Computed values

formula, symmetry, system, functional, electron affinity [eV]
BaSrHf2O6, I-42m, "(110) facet, terminated by O over Hf2O2, from the bulk band edges", r2SCAN meta-GGA, 1.40
Ga2GeO4, Ama2, "(100) facet, terminated by O over Ga, from the bulk band edges", HSE06 hybrid DFT, 2.56
Ca5MnO6, C2/m, "(201) facet, terminated by a half-occupied layer of Mn over O, from the bulk band edges", r²SCAN+U, 0.26
MoN2, P63/mmc, "(10-10) facet, terminated by Mo over 4 N, from the bulk band edges", r2SCAN meta-GGA, 3.02